Computed values

According to DFT-r2SCAN, near-interface H interstitial in GeO2/Ge(001) (4.2 Å into Ge, measured from interface 1, 2 Ge bonds (q = +1), 1 Ge bonds (q = -1)) (remark: one site in one model; its rebonding leaves an atom further out short of a bond; the same calculation in HSE06 missed its lab check) has an Et − Ev (+1/-1), Ge of 0.19 eV.